DFT results

Formula  Space group  Case  Functional  Remark  Result
CS2  Pbcn  -  BEEF-vdW  -  hole mass (harmonic mean over directions) 1.789 m_e
Nb2ScO6  P21  +2% [100] uniaxial strain, lateral dimensions fixed  r2SCAN  -  density of states within about 0.4 eV of the Fermi level 0.387 states/eV per atom; energy relative to the unstrained cell 4.050 meV/atom; uniaxial stress, positive in tension 5.951 GPa
CrCoNi2  C222  on the lattice of CrRhNi2  PBEsol  -  magnetic moment 0.12 μB per atom
Cr2YSi2  I4/mmm  (001) in-plane biaxial strain of -1%  TM  -  density of states within about 0.2 eV of the Fermi level 0.433 states/eV per atom; largest spin moment on one atom 2.168 μB; energy relative to the unstrained cell 2.274 meV/atom; mean in-plane stress, positive in tension -2.406 GPa
ordered Cd0.5Hg0.5Se0.25Te0.75  P3m1  -  SevenNet-l3i5 (machine-learned potential)  -  formation energy -0.32 eV per atom
La2Sc4Sb2S  Cm  -  r2SCAN+D3(BJ)  -  formation energy -1.03 eV per atom
MnCr2SiSe6  R3  +2% biaxial strain in the (0001) plane  PBEsol+DMFT  -  largest lasting moment of a d shell in the paramagnet 4.383 μB; largest instantaneous moment of a d shell 4.436 μB
Sc2Mo2BC2  P1  -  OFR2  -  density of states within about 0.4 eV of the Fermi level 0.480 states/eV per atom
ZrAu6Al  P4/mmm  -  HSE06  without LO-TO splitting  highest zone-center phonon 184 cm⁻¹
Ti2S3  R-3c  -  PBEsol  -  volume 17.2 Å³ per atom
Mn3CoFe2  P2/m  at p = 8 GPa  v2-sregTM  -  magnetic moment 0.00 μB per atom
Cu3SrBa2As3  R32  ordering with R32 symmetry, 58% of pairs unlike  HSE06  doubtful  calculated band gap 0.41 eV
BiSbSeTe2  C2  -  PET-OMAD-S (machine-learned potential)  -  volume 30.2 Å³ per atom
C8H20AuF6N4P  C2/m  at p = 1 GPa  rev-vdW-DF2  doubtful: the k-points may have missed a band edge, or a crossing of bands  calculated smallest direct gap 3.485 eV
Ni2Co5  C2/m  -  PBEsol  -  magnetic moment 1.34 μB per atom
Fe2UP2  P4/nmm  (001) in-plane biaxial strain of +0.5%  optB86b-vdW  -  density of states within about 0.2 eV of the Fermi level 0.969 states/eV per atom; spin polarisation near the Fermi level 45.57 %; largest spin moment on one atom 0.405 μB
BiAsTe3  C2/m  -  B3PW91  -  calculated band gap 0.89 eV
Ga2Cr2Se5  P-3m1  -  r2SCAN+rVV10  -  density of states within about 0.2 eV of the Fermi level 0.329 states/eV per atom; shear modulus (Hill average) 20.61 GPa; Young's modulus (Hill average) 53.28 GPa; elastic constant C11 92.29 GPa; elastic constant C12 38.64 GPa; elastic constant C13 20.13 GPa
PtRhFeV  Pmmm  at p = 6 GPa  LAK  doubtful  magnetic moment 0.43 μB per atom
CeSeF  P63/mmc  -  PBEsol  -  spin polarisation near the Fermi level 97.30 %; largest spin moment on one atom 0.883 μB
Pt4Cr  P-1  -  r2SCAN  doubtful: it includes the strain energy of another functional's geometry  formation energy -0.21 eV per atom
CoLaGe3  I4mm  -  LDA  -  density of states within about 0.2 eV of the Fermi level 0.366 states/eV per atom
Al2B3P4As  R3m  -3% biaxial (0001) strain at constant perpendicular cell length  HSE06  -  calculated band gap 0.48 eV
TiNaS2  P-3m1  -  r2SCAN  -  density of states within about 0.2 eV of the Fermi level 0.644 states/eV per atom; mean Fermi velocity 2.997 10⁵ m/s